Computed values

aminated monoclinic HfO2(001), with 3.8 bridging NH2 and 3.8 bridging OH per nm², reaction O-H* + Hf(NMe2)4 → O-Hf(NMe2)3* + HNMe2 (Hf(NMe2)4 = tetrakis(dimethylamido)hafnium), 1.06 nm² cell | HSE06-D3(BJ)//r²SCAN+rVV10 (remark: not checked against measurements; the slab has a lower form) | energy change of reaction from isolated reactants to adsorbed products -1.53 eV | reaction energy from the separated reactants to the separated products -1.39 eV | energy of the separated products relative to the separated reactants, with surface annealing -2.19 eV | E_des of the gaseous product 0.14 eV
amorphous SiO2 with 4.1 Si-CH3 per nm², reaction Ru(PhEt)(Et-chd) → Ru(PhEt)* + Et-chd (Ru(PhEt)(Et-chd) = (1-ethyl-1,4-cyclohexadiene)(ethylbenzene)ruthenium), 1.45 nm² cell, gas at 10 Pa | transition-state theory on optB88-vdW//r²SCAN+rVV10 (remark: r2SCAN+rVV10 missed its lab check on sticking probabilities; a lower path may exist; an upper limit; from a constrained structure, not a true saddle; may include the release of crowding strain; one patch of a glass that a learned potential made; the slab may have a lower form; with estimated vibrations) | Arrhenius activation energy Ea with the adsorbed state as initial state, T = 250 °C 2.84 eV | log10 k_fwd (k_fwd in s⁻¹, adsorbed reactant) at 250 °C -16.9 | log10 of the reactive uptake coefficient at 250 °C -26.6